Calculated properties

compound; symmetry; functional; cell volume per atom [Å^3/atom]
AuLiBrI; P3m1; PBE+D3(BJ); 28.0